crystal	symmetry	case	method	remark	result
BaMgSe2	P63/mmc	-	r2SCAN	-	softest optical mode frequency at q = 0 (negative if unstable) 47.50 cm-1
Au5Sn	R32	-	PBEsol	-	softest optical mode frequency at q = 0 (negative if unstable) 41.70 cm-1
LiTaRuGe	F-43m	-	PET-OMat-S (machine-learned potential)	-	softest optical mode frequency at q = 0 (negative if unstable) 170.5 cm-1
BaSrMo2O8	Pm	+1.6% biaxial strain in the (100) plane	PBEsol	-	softest optical mode frequency at q = 0 (negative if unstable) 38.90 cm-1
Sr2CaZn3	P4/mmm	-	PBEsol	-	softest optical mode frequency at q = 0 (negative if unstable) 67.43 cm-1; ρ_ph(300 K) in the ab plane 22.52 μΩ·cm; phonon-limited resistivity along the c axis at 300 K 29.42 μΩ·cm; electron-phonon interaction constant lambda 0.399; electronic MFP λ_e (T = 300 K) 6.577 nm
stannite Cu2CdSiTe4	I-42m	biaxially strained by +1.5% in the (001) plane	LDA	-	softest optical mode frequency at q = 0 (negative if unstable) 40.04 cm-1
ordered Mg0.5Hg0.5O	R-3m	under uniaxial strain of +1% in the [1-100] direction	r2SCAN	-	softest optical mode frequency at q = 0 (negative if unstable) 129.4 cm-1
YAg	Cmcm	-	PET-OMAD-S (machine-learned potential)	-	softest optical mode frequency at q = 0 (negative if unstable) 91.72 cm-1
K6S2Se	I4/mmm	-	PBEsol	-	softest optical mode frequency at q = 0 (negative if unstable) 56.09 cm-1; mean electronic dielectric constant ε_∞ 3.233; directionally averaged lattice thermal conductivity κ_L at 300 K 2.174 W/m-K; κ_L perpendicular to c at 300 K 2.420 W/m-K; lattice contribution to the c-axis thermal conductivity at 300 K 1.683 W/m-K; isotropic average of the lattice thermal conductivity tensor at 300 K in the absence of isotopic disorder 2.186 W/m-K
CdHg3STe3	R3m	-	Stillinger-Weber (force field)	-	softest optical mode frequency at q = 0 (negative if unstable) 54.80 cm-1
MgMn6Se5Te2	R3m	-	MACE-MPA-0 (machine-learned potential)	not the ground state	softest optical mode frequency at q = 0 (negative if unstable) 21.27 cm-1
ScPtCuIn	F-43m	at the lattice parameters of ScPtPdIn	HSE12	-	softest optical mode frequency at q = 0 (negative if unstable) 68.71 cm-1